Calculated properties

CH3CHOH on the (111) surface of iridium precovered with 7.8 chlorine atoms per nm², A = 1.03 nm² by optB88-vdW//rev-vdW-DF2 (remark: the same calculation in rev-vdW-DF2 missed its lab check on clean surfaces; the search may have missed a lower arrangement of the layer) → reaction energy to form it from the gases CH4, H2O and H2 1.82 eV, change in adsorbate binding energy from the clean surface (positive = weakened, negative = strengthened) 0.71 eV
(111)-twinned MnP-type NiSi with Ni replaced by Ti at the twin boundary, 0.88 at/nm² of solute by PBEsol + Landauer transport (remark: the same calculation in r2SCAN missed its lab check on pure metals' clean boundaries; may not be converged) → solute-induced increase in specific grain boundary resistance 0.19 fΩ m², resistance–area product (RA) 1.66 fΩ m², R̄ 50.7 %, Landauer G/A 0.3062 ×10¹⁵ S/m²
bare tetragonal W2N(001), of the β-Mo2N type, etch step *NH + HF(g) → F (on 1 W) + *NH-H (HF splitting its H-F bond; once the site has reacted with 1 HF), cell area 1.46 nm² by r2SCAN+rVV10 (remark: the saddle covers only a later part of the step; the surface is metastable, as it has a lower form) → zero-point correction to the activation barrier from the adsorbed state 0.02 eV, change in zero-point energy from the separated reactants to the transition state 0.03 eV
C (Fd-3m, No. 227), native C interstitial adjacent to the H interstitial (C_i–H_i), charge 0, Cs symmetry, local vibrational mode: the 3rd highest of 7, a bend or wag of H across its bond to C by r2SCAN → harmonic vibrational frequency 1819 cm⁻¹, harmonic frequency with ¹³C substituted for ¹²C at the defect C atom 1804 cm⁻¹, harmonic vibrational frequency with carbon-13 substituted for carbon-12 at a neighboring site 1.31 Å from the defect's carbon atom 1806 cm⁻¹
grain boundary diffusion of Ga along the Σ5 (210)[001] symmetric tilt grain boundary in fcc Cu by PBEsol (remark: the same calculation in r2SCAN missed its lab check) → ΔE for moving the solute from its most stable bulk Cu site to the segregation site (negative = downhill) -0.22 eV
SrF2 (Fm-3m), fluorite-type structure, in tension along [100], other stresses relaxed by r2SCAN (remark: on a k-mesh that may miss the band edges; past the first instability in r2SCAN) → calculated energy gap Eg at tensile strain ε = 32.5% 4.41 eV, calculated energy gap Eg at tensile strain ε = 35% 4.15 eV, calculated energy gap Eg at tensile strain ε = 37.5% 3.90 eV, calculated energy gap Eg at tensile strain ε = 40% 3.67 eV, calculated energy gap Eg at tensile strain ε = 42.5% 3.44 eV, calculated energy gap Eg at tensile strain ε = 45% 3.21 eV
Cl on O's site in amorphous Ga-Zn oxide (Ga:Zn = 1:2), Fermi level at the conduction band minimum, against ½Cl2 and ½O2 by HISS (remark: a learned potential made the glass; not checked against measurements; some of its traps are shallow in r2SCAN, and may ionise in a larger cell) → SD of E_form over sites (charge state -1) 0.62 eV
WCl5 adsorption on chlorinated monoclinic HfO2(-111) bearing 2.3 μ1-Cl and 6.9 μ2-Cl per nm², molecular adsorbate, areal density 0.76 nm⁻² by r2SCAN+rVV10 → q_ads (Bader, net) -0.08 e, E_vac(after adsorption) − E_vac(before adsorption) 0.56 eV, adsorbate magnetic moment, Hirshfeld spin analysis, magnitude 0.99 Bohr magnetons
alpha-Al2O3 (R-3c, No. 167), Al-site Os (Os_Al), charge +2, spin 3/2, about C3 symmetry, nucleus: Al with 6 O at 1.80 to 2.07 Å, 2.9 Å from the atom with the most spin, mean of 3 alike by PBEsol on HSE06 geometries (remark: the isotropic part lacks core polarization) → isotropic hyperfine parameter a for ²⁷Al 7.47 MHz, ²⁷Al anisotropic hyperfine constant b (A∥ = a + 2b) 0.97 MHz
cluster of 6 Al atoms on the clean rutile TiO2(110) surface, best structure from the search, no reaction with the substrate by r2SCAN+rVV10 (remark: this method missed its lab check; an atom lies within the surface; a much lower form counts as reacted only by a slightly stretched bond; includes the cost of raising sunken adatoms to the surface; the intact adatom is only metastable; rests on an intact structure that is metastable against reacting with the surface; depends on the slab's thickness) → −E_form per atom of the adsorbed cluster, relative to isolated adatoms (positive = stable) -1.16 eV
Mo(NH3)I3* → MoI3* + NH3* on the Mo/N-terminated β-Mo2N(001) surface by harmonic transition-state theory on rev-vdW-DF2 (remark: this method missed its lab check on barriers; the program warned about an electronic state; no saddle, as the path falls straight to the products; further bonds break past the saddle) → log10 of the reverse rate coefficient in s⁻¹ per surface site at 300 °C, for unit coverages of the reacting species 7.5
SiO2(101) (α-cristobalite, single SiOH: 4.9 nm⁻²), C atom (bonded to 2 H, N and C; one of 6 alike) of intact adsorbed Al(NEt2)3, coverage 0.61 × 10¹⁴ cm⁻² by r2SCAN ΔSCF on r2SCAN+rVV10 geometries (remark: its lab check passed, but had no case like this; at best metastable, as a reacted form is lower) → C 1s binding energy (referenced to the vacuum level of the adsorbate-free surface, calibrated to one measured line) 290.76 eV
reaction of In(CH3)(NH2)2 with NH3 to form In(NH2)3 and CH4 in the gas phase by transition-state theory with Eckart tunneling on CCSD(T)//ωB97X-D3(BJ) (remark: the same calculation in ωB97M-V missed its lab check on rates; its basis overbinds saddles with such heavy atoms, so the barrier is probably too low) → log10 rate constant (cm3 molecule-1 s-1, 100 °C, high-P limit) -27.2, log10 rate constant (cm3 molecule-1 s-1, 200 °C, high-P limit) -24.5, log10 rate constant (cm3 molecule-1 s-1, 300 °C, high-P limit) -22.6, log10 rate constant (cm3 molecule-1 s-1, 400 °C, high-P limit) -21.2
Hf0.5Zr0.5O2:Ce (Pca2₁, Ce on 12.5% of cation sites), +2% biaxially strained (111) film, disorder represented by a single Hf14Zr14Ce4O64 SQS, concerted polarization flip via Pbcm as the oxygens pass between cations from one side of their plane to the other by LDA (remark: the same calculation in r2SCAN+rVV10 missed its lab check; real films switch at far lower fields) → intrinsic coercive field from the maximum slope of the switching path, forward 16.3 MV/cm, intrinsic coercive field from the maximum slope of the switching path, backward 16.7 MV/cm
SiH2Cl2 adsorbed on bare ZrN(100), coverage 0.73 per nm², intact by r2SCAN+rVV10 (remark: at best metastable, as a reacted form is lower in r2SCAN+rVV10) → shortest bond length between an Cl atom of the adsorbate and an Zr atom of the surface 2.69 angstrom, shortest bond length between an Si atom of the adsorbate and an N atom of the surface 1.73 angstrom, largest Δr(Si–Cl) upon adsorption 0.259 angstrom, largest Δr(Si–H) upon adsorption 0.048 angstrom
wurtzite AlN, Al-site Li adjacent to Al-site Zn (Li_Al–Zn_Al), charge 0, spin 3/2, about Cs symmetry, nucleus: Al with 4 N at 1.87 to 1.89 Å, 1.89 Å from the atom with the most spin, mean of 2 alike, the higher in isotropic coupling's size of 2 such by PBEsol on HSE06 geometries (remark: the isotropic part lacks core polarization) → isotropic hyperfine parameter a for ²⁷Al -6.98 MHz, ²⁷Al anisotropic hyperfine constant b (A∥ = a + 2b) 0.31 MHz